When a surface Hf atom (bonded to 6 O, and to Cl of the adsorbate; 2.0 Å below the adsorbate-free surface's top heavy atom; one of 3 alike) beside the adsorbed product of the step O-H* + MoOCl4 → O-MoOCl3* + HCl on hydroxylated monoclinic HfO2(-111), with 2.3 terminal OH and 2.3 bridging OH per nm² (coverage 0.76 per nm²) is calculated with r2SCAN+rVV10 (remark: the product may have lower forms), the shortest bond length Hf-O is 2.01 Å, the longest bond length Hf-O is 2.18 Å and the bond length Hf-Cl (to the adsorbate) is 2.70 Å.

We ran HSE06 ΔSCF on r2SCAN+rVV10 geometries on a C atom (in C2H6N; bonded to 3 H and N; one of 2 alike) of the adsorbed product of the step Hf(NMe2)4 → Hf(NMe2)3* + NMe2* on bare TiO₂ anatase (101) surface (surface coverage 0.86 nm⁻²) (remark: its lab check passed, but had no case like this; the product may have lower forms) and found that its core-level C 1s binding energy (from the vacuum level of the adsorbate-free surface, calibrated to one measured line) is 290.51 eV.

We ran ωB97M-V//ωB97X-D3(BJ) on gaseous SiCl(OMe)2 (name: chlorodimethoxosilicon) and found that its change in the cation's energy on relaxing from the neutral's geometry is -1.54 eV and its change in the anion's energy on relaxing from the neutral's geometry is -1.07 eV.

When the reaction HfCp(NMe2)3 → C11H22HfN3* + H* (by C-H scission; HfCp(NMe2)3 = (cyclopentadienyl)tris(dimethylamido)hafnium) at a full inhibitor layer of methanesulfonic acid (bound by MeSO3H → CH3SO3* + ½ H2; 5.7 per nm²) on clean Ru(0001) surface (A = 1.57 nm² per cell) is calculated with r2SCAN+rVV10 (remark: not checked against measurements; a product has no bond to the surface, and might desorb; includes a rearrangement of the surface; the inhibitors move aside, over an unknown barrier), the reaction energy (from the separated reactants to the adsorbed products) is -0.33 eV.